polar o-phase (Pca21) ZrO2 (111) film with 6 layers of metal ions and vacuum on both sides, polar axis c, with 1 × (OH⁻ added on the positive face and H⁺ added on the negative face), doped with 1 Si for Zr per 46 Å² cell, dopants in the outermost cation layer at the polarization's negative face by r2SCAN+rVV10 (remark: not checked against measurements; includes a lasting rearrangement of the host) → average bond-vector distortion on doping, cation layer 1 counted from the P⁺ face 0.01 angstrom, average bond-vector distortion on doping, cation layer 2 counted from the P⁺ face 0.00 angstrom, average bond-vector distortion on doping, cation layer 3 counted from the P⁺ face 0.01 angstrom, average bond-vector distortion on doping, cation layer 4 counted from the P⁺ face 0.03 angstrom, average bond-vector distortion on doping, cation layer 5 counted from the P⁺ face 0.08 angstrom, average bond-vector distortion on doping, cation layer 6 counted from the P⁺ face 0.50 angstrom
alpha-cristobalite SiO2 (101) surface carrying 4.9 × 10¹⁴ single silanols/cm², band of the bend of OH bonded to Si (mixed with the Si-O stretch of OH bonded to Si; motion of the slab's own bonds; the 3rd highest in wavenumber of 3 such; one mode per cell) at the reacting site before the step Mg-O-H* + HfCl4 → Mg-O-HfCl3* + HCl (earlier: MgCp2 binds at O-H and loses Cp as CpH, then H2O replaces the grafted group's Cp with OH, releasing CpH), cell area 1.6 nm² by r2SCAN+rVV10 (remark: other bonds also changed, which the equation doesn't show) → proportion of the band due to the named motion 45 %
monoclinic ZrO2, C-on-O substitution adjacent to a C-on-O substitution, charge -1, spin 1/2, on the O site with 4 Zr at a mean 2.21 Å and the O site with 3 Zr at a mean 2.09 Å, about C1 symmetry, nucleus: C with 1 C at 1.44 Å and 3 Zr at 2.17 to 2.26 Å, part of the defect and with the most spin by HSE06 (remark: this charge is never the stable one) → isotropic ¹³C hyperfine coupling constant 19.4 MHz, dipolar ¹³C hyperfine coupling constant T (A∥ = a_iso + 2T) 28.6 MHz, local spin population from Voronoi analysis 0.361 electrons, N_s↑ − N_s↓ in the atom's PAW sphere 0.008 electrons, p contribution to the site's PAW-sphere spin magnetisation 0.154 electrons
monoclinic HfO2 in P21/c, Sn on Hf's site next to Y on Hf's site, charge +1, spin 1, about C1 symmetry, nucleus: Sn with 6 O at 2.00 to 2.13 Å, part of the defect, 4.52 Å from the atom with the most spin by r2SCAN on HSE06 geometries (remark: the isotropic part lacks core polarization) → a_iso(¹¹⁹Sn) 47.4 MHz, anisotropic ¹¹⁹Sn hyperfine coupling constant b (A∥ = a + 2b) 2.32 MHz